We ran DFT-r2SCAN on NaCu2VO4 [No. 121] and found that its density is 4.56 g/cm³, its energy above competing phases is 66 meV/atom and its cohesive energy is 4.80 eV/atom.
When NaAu3Se2 [No. 164] is calculated with HSE06 with spin-orbit coupling, the calculated band gap is 1.12 eV.
We ran DFT-PBEsol on Ba2Al2GeSi [No. 44] and found that its resistivity at 300 K of a square wire 8 nm wide is 87.3 μΩ cm.
When m-lanthanum vanadate is calculated with DFT-r2SCAN, the shear modulus is 43 GPa and the Young's modulus is 112 GPa.
We ran r2SCAN+rVV10 on AcI3 (actinium iodide) [No. 63] and found that its net moment is 0.00 μB/atom.
We ran DFT-r2SCAN on MgAgAs-type LuAuSn and found that its net moment is 0.00 μB/atom.
When NaTl3Cl4 [No. 221] is calculated with DFT-r2SCAN, the electronic permittivity is 3.75, the lowest optical vibration is -67 cm⁻¹ and the highest vibration at Γ, with the longitudinal shift is 180 cm⁻¹.
When Ca2Mg2GeSi [No. 99] is calculated with DFT-r2SCAN, the density is 2.71 g/cm³, the energy above competing phases is 24 meV/atom and the cohesive energy is 3.25 eV/atom.
When InVO4 (indium vanadate) [No. 88] is calculated with DFT-r2SCAN, the electronic permittivity is 5.32, the lowest optical vibration at Γ is 131 cm⁻¹, the highest vibration at Γ, with the longitudinal shift is 894 cm⁻¹ and the mean frequency of the polar vibrations is 186 cm⁻¹.
We ran r2SCAN+rVV10 on TlLaO2 [No. 166] and found that its energy of formation is -2.48 eV/atom.
We ran DFT-r2SCAN on La3Sb [No. 194] and found that its energy of formation is -0.66 eV/atom.
We ran r2SCAN+rVV10 on RbMn2PSe [No. 107] and found that its largest atomic moment is 3.88 μB, its magnetisation is 0.00 T and its lead of parallel spins over the best other order is -476 meV per magnetic atom.
We ran DFT-r2SCAN on PbTiS2 [No. 166] and found that its density is 5.92 g/cm³, its energy above competing phases is 3 meV/atom, its cohesive energy is 4.54 eV/atom and its states at Fermi level is 0.53 per eV per atom.
We ran DFT-PBEsol on LiAlF4 (lithium tetrafluoroaluminate) [No. 14] (remark: without LO-TO splitting) and found that its top optical phonon is 700 cm-1.
When Ca2NH (calcium nitride hydride) [No. 141] is calculated with r2SCAN+D3, the net moment is 0.00 μB/atom.
We ran DFT-r2SCAN on Zn8I2O15 [No. 162] and found that its net moment is 0.00 μB/atom.
When β-GaS [P63/mmc] is calculated with r2SCAN+rVV10 with independent particles and HSE06's gap, where absorption reaches 1 per μm (remark: by direct transitions alone, 0.51 eV above the indirect gap), the photon energy at which absorption reaches 1 per μm is 2.91 eV.
We ran DFT-r2SCAN on K2Mn2AsP [No. 99] and found that its largest atomic moment is 3.98 μB, its magnetisation is 0.00 T and its lead of parallel spins over the best other order is -410 meV per magnetic atom.
When LuAlF6 [No. 148] is calculated with r2SCAN, of the electrons alone, at long wavelengths, the refractive index is 1.408 and the birefringence is 0.003.
We ran DFT-HSE06 on TiWO2F6 [No. 38] and found that its calculated band gap is 4.36 eV.
We ran r2SCAN+rVV10 on orthorhombic germanium disulfide (remark: without LO-TO splitting) and found that its top optical phonon is 434 cm-1.
When Ga4Al6Sn [No. 139] is calculated with DFT-r2SCAN, the density is 4.76 g/cm³, the energy above competing phases is 101 meV/atom, the cohesive energy is 3.19 eV/atom and the states at Fermi level is 0.40 per eV per atom.
We ran DFT-r2SCAN on RaGa2O4 [No. 82] and found that its volume is 17.4 Å³/atom.
When CaB2O4 (calcium metaborate) [No. 82] is calculated with DFT-r2SCAN, the energy of formation is -2.84 eV/atom. Measurements on CaB2O4 (Pbcn) find a formation enthalpy of -2027.1 kJ/mol (298 K).